r2SCAN gives Au3Cd (Pm-3m) (remark: not checked against measurements) a squared Drude plasma energy of 76.3 eV².
PBEsol predicts that LuGa3 (Pm-3m) (remark: not checked against measurements) has a squared Drude plasma energy of 54.1 eV².
r2SCAN gives AlB2-type ScB2 (P6/mmm) (remark: not checked against measurements) a squared Drude plasma energy (along a) of 32.4 eV² and a squared Drude plasma energy (along c) of 28.3 eV².
r2SCAN gives LiNi2Si (Fm-3m) (remark: not checked against measurements) a squared Drude plasma energy of 48.7 eV².
PBEsol gives Al2NiSc (Cmcm) (remark: not checked against measurements) a squared Drude plasma energy (along a) of 22.0 eV², a squared Drude plasma energy (along b) of 15.0 eV² and a squared Drude plasma energy (along c) of 9.12 eV².
r2SCAN predicts that β-brass (CuZn) (remark: not checked against measurements) has a squared Drude plasma energy of 97.5 eV².
PBEsol gives WAlB MAB phase (remark: not checked against measurements) a squared Drude plasma energy (along a) of 20.5 eV², a squared Drude plasma energy (along b) of 4.98 eV² and a squared Drude plasma energy (along c) of 11.8 eV².
RPBE predicts that B2 ScCu (Pm-3m) (remark: not checked against measurements) has a squared Drude plasma energy of 25.3 eV².